DFT results

compound & symmetry & system & theory & remark & result \\
\hline
SmCdGa & P-62m & (11-21) surface & r²SCAN & - & E$_{surf}$ 1.1 J m-2 \\
Er1 Na1 P2 S6 & P$\bar{1}$ & - & HSE & 4f levels left out & calculated band gap 3.6 eV \\
D023 MnPd3 & I4/mmm & - & r²SCAN & - & mass density 10.44 g cm⁻³; signed distance to the hull of all other phases (positive above) -4 meV per atom; cohesive energy 4.24 eV atom⁻¹; electronic DOS g(E$_{F}$) 0.77 per eV per atom \\
Nb7 Zn6 & R$\bar{3}$m & (01$\bar{1}$2) slab & r²SCAN & - & work function φ 4.2 eV \\